Formula, Case, Functional, Remark, net areal density of W atoms added per cycle at 100 °C [atoms/nm²], net areal density of W atoms added per cycle at 200 °C [atoms/nm²], net areal density of W atoms added per cycle at 300 °C [atoms/nm²]
tungsten thermal ALD on W(110) with W((CH₃)₃CN)2(N(CH₃)₂)2 in the first half-cycle and CH₃CH(CH₃)OH in the second, "doses: 10 Pa for 2 s then 100 Pa for 10 s, with 5 s purges", a mean-field microkinetic model on r2SCAN+rVV10//rev-vdW-DF2 (worse than guessing on published processes), "this model missed its lab check; the model has no sink for the precursor's carbon, so any that stays limits growth; no growth of W, with solid C favoured; that may be false, as this functional puts deposition too far uphill", 0.00, 0.00, 0.00